Relaxed structures from a DFT study of Ga on Ge's site next to Si on Ge's site in Ge (Fd-3m); at the measured lattice

They can include metastable forms, forms that only their symmetry keeps from distorting, and reference structures, such as a clean host or a free molecule. Many lattices were held, and may come from another functional. Learned potentials proposed many of the starting structures, and made any amorphous part.

A supercell with the defect (1 Ga, 214 Ge and 1 Si atoms, charge -1), relaxed in r2SCAN:
216
Lattice="-16.9712 0.0001 0 -0.0001 16.9732 0 0 0 -16.9735" pbc="T T T"
Ge -16.267 0.701 -16.267
Ge -10.604 0.709 -16.266
Ge -4.947 0.704 -16.267
Ge -13.438 3.537 -16.266
Ge -7.78 3.533 -16.267
Ge -2.119 3.541 -16.269
Ge -16.266 6.382 -16.268
Ge -10.609 6.367 -16.266
Ge -4.953 6.361 -16.274
Ge -13.454 9.195 -16.267
Ge -7.773 9.196 -16.268
Ge -2.098 9.223 -16.295
Ge -16.293 12 -16.29
Ge -10.613 12.019 -16.267
Ge -4.929 12.02 -16.273
Ge -7.776 14.848 -16.267
Ge -2.12 14.829 -16.272
Ge -13.432 14.855 -16.272
Ge -12.022 2.123 -14.853
Ge -6.36 2.122 -14.854
Ge -0.706 2.122 -14.856
Ge -14.856 4.959 -14.86
Ge -9.192 4.953 -14.854
Ge -3.533 4.957 -14.855
Ge -12.028 7.787 -14.86
Ge -6.357 7.781 -14.854
Ge -0.726 7.792 -14.864
Ge -14.858 10.63 -14.861
Ge -9.191 10.609 -14.856
Ge -3.528 10.587 -14.86
Ge -12.025 13.437 -14.852
Ge -6.351 13.433 -14.863
Ge -0.683 13.434 -14.857
Ge -14.849 16.263 -14.851
Ge -9.191 16.264 -14.853
Ge -3.53 16.254 -14.864
Ge -16.266 9.195 -13.455
Ge -2.12 12.021 -13.456
Ge -13.438 0.705 -13.438
Ge -7.777 0.706 -13.438
Ge -2.122 0.7 -13.444
Ge -16.265 3.538 -13.439
Ge -10.608 3.537 -13.438
Ge -4.946 3.537 -13.44
Ge -13.44 6.368 -13.44
Ge -7.777 6.367 -13.44
Ge -2.113 6.366 -13.439
Ge -10.609 9.194 -13.439
Ge -4.953 9.202 -13.434
Ge -13.436 12.015 -13.435
Ge -7.772 12.022 -13.443
Ge -10.608 14.848 -13.438
Ge -4.946 14.846 -13.44
Ge -16.272 14.856 -13.43
Ge -14.85 2.123 -12.024
Ge -9.191 2.122 -12.025
Ge -3.533 2.12 -12.028
Ge -0.708 4.949 -12.022
Ge -12.023 4.954 -12.026
Ge -6.36 4.953 -12.026
Ge -14.856 7.788 -12.031
Ge -9.192 7.781 -12.025
Ge -3.533 7.782 -12.03
Ge -12.017 10.611 -12.02
Ge -6.367 10.608 -12.02
Ge -0.706 10.61 -12.037
Ge -14.85 13.438 -12.026
Ge -9.189 13.436 -12.027
Ge -3.527 13.43 -12.032
Ge -12.022 16.265 -12.023
Ge -6.36 16.263 -12.027
Ge -0.706 16.273 -12.018
Ge -16.265 0.709 -10.603
Ge -10.608 0.706 -10.608
Ge -4.949 0.705 -10.61
Ge -13.437 3.536 -10.609
Ge -7.777 3.537 -10.609
Ge -2.122 3.534 -10.606
Ge -16.265 6.367 -10.61
Ge -10.608 6.366 -10.609
Ge -4.946 6.368 -10.61
Ge -13.439 9.193 -10.609
Ge -7.78 9.194 -10.605
Ge -2.119 9.196 -10.614
Ge -16.267 12.02 -10.612
Ge -10.605 12.022 -10.604
Ge -4.948 12.022 -10.61
Ge -13.439 14.848 -10.606
Ge -7.778 14.85 -10.609
Ge -2.122 14.848 -10.61
Ge -12.022 2.121 -9.193
Ge -6.362 2.123 -9.195
Ge -0.708 2.12 -9.193
Ge -14.85 4.952 -9.195
Ge -9.191 4.952 -9.195
Ge -3.533 4.956 -9.192
Ge -12.022 7.78 -9.195
Ge -6.36 7.782 -9.194
Ge -0.706 7.783 -9.195
Ge -14.853 10.609 -9.193
Ge -9.19 10.609 -9.193
Ge -3.531 10.609 -9.195
Ge -12.026 13.435 -9.189
Ge -6.362 13.437 -9.195
Ge -0.707 13.434 -9.193
Ge -14.852 16.263 -9.191
Ge -9.193 16.264 -9.194
Ge -3.535 16.264 -9.195
Ge -13.438 0.703 -7.776
Ge -7.779 0.706 -7.778
Ge -2.123 0.705 -7.777
Ge -16.265 3.53 -7.781
Ge -10.608 3.536 -7.778
Ge -4.949 3.538 -7.778
Ge -13.438 6.365 -7.778
Ge -7.777 6.366 -7.778
Ge -2.122 6.372 -7.772
Ge -16.267 9.194 -7.773
Ge -10.604 9.193 -7.781
Ge -4.947 9.194 -7.776
Ge -13.445 12.02 -7.77
Ge -7.779 12.022 -7.778
Ge -2.121 12.02 -7.772
Ge -16.267 14.846 -7.773
Ge -10.611 14.849 -7.776
Ge -4.95 14.849 -7.778
Ge -14.852 2.119 -6.362
Ge -9.193 2.122 -6.363
Ge -3.535 2.123 -6.364
Ge -0.706 4.945 -6.372
Ge -12.022 4.951 -6.364
Ge -6.36 4.955 -6.363
Ge -14.849 7.779 -6.361
Ge -9.19 7.781 -6.363
Ge -3.53 7.792 -6.353
Ge -12.016 10.606 -6.369
Ge -6.363 10.611 -6.366
Ge -0.706 10.608 -6.354
Ge -14.862 13.431 -6.352
Ge -9.195 13.436 -6.362
Ge -3.536 13.439 -6.361
Ge -12.026 16.261 -6.36
Ge -6.364 16.265 -6.364
Ge -0.711 16.264 -6.363
Ge -16.272 6.357 -4.955
Ge -13.432 9.2 -4.953
Ge -16.267 0.701 -4.946
Ge -10.611 0.703 -4.948
Ge -4.95 0.706 -4.949
Ge -13.439 3.534 -4.947
Ge -7.778 3.537 -4.949
Ge -2.122 3.537 -4.947
Ge -10.608 6.366 -4.948
Ge -4.946 6.368 -4.945
Ge -7.776 9.194 -4.947
Ge -2.119 9.2 -4.928
Ge -16.272 12.019 -4.928
Ge -10.612 12.021 -4.945
Ge -4.95 12.016 -4.947
Ge -13.442 14.844 -4.943
Ge -7.781 14.849 -4.948
Ge -2.117 14.847 -4.946
Ge -12.026 2.117 -3.534
Ge -6.362 2.123 -3.536
Ge -0.707 2.121 -3.533
Ge -14.85 4.954 -3.537
Ge -9.189 4.955 -3.535
Ge -3.527 4.96 -3.529
Ge -12.025 7.78 -3.536
Ge -6.351 7.791 -3.532
Ge -0.683 7.784 -3.533
Ge -14.856 10.585 -3.531
Ge -9.192 10.609 -3.533
Ge -3.513 10.649 -3.515
Ge -12.031 13.428 -3.527
Ge -6.361 13.439 -3.537
Ge -0.747 13.413 -3.512
Ge -14.862 16.253 -3.53
Ge -9.195 16.263 -3.535
Ge -3.537 16.263 -3.538
Ge -13.444 0.698 -2.12
Ge -7.779 0.705 -2.121
Ge -2.121 0.7 -2.119
Ge -16.267 3.54 -2.119
Ge -10.605 3.532 -2.122
Ge -4.948 3.538 -2.122
Ge -13.436 6.362 -2.114
Ge -7.772 6.371 -2.122
Ge -2.12 6.383 -2.12
Ge -16.295 9.219 -2.097
Ge -10.613 9.195 -2.118
Ge -4.929 9.2 -2.119
Ge -13.455 12.019 -2.118
Ge -7.774 12.02 -2.119
Si -2.127 12.023 -2.122
Ge -16.272 14.829 -2.118
Ge -10.612 14.846 -2.12
Ge -4.95 14.848 -2.115
Ge -14.852 2.121 -0.707
Ge -9.19 2.121 -0.708
Ge -3.532 2.123 -0.709
Ge -12.017 4.948 -0.71
Ge -6.367 4.947 -0.707
Ge -0.706 4.965 -0.709
Ge -14.858 7.789 -0.729
Ge -9.191 7.783 -0.708
Ge -3.528 7.787 -0.686
Ge -12.033 10.609 -0.707
Ge -6.351 10.61 -0.708
Ga -0.749 10.657 -0.75
Ge -14.855 13.432 -0.684
Ge -9.192 13.434 -0.707
Ge -3.513 13.416 -0.748
Ge -12.016 16.271 -0.705
Ge -6.363 16.267 -0.71
Ge -0.706 16.255 -0.707
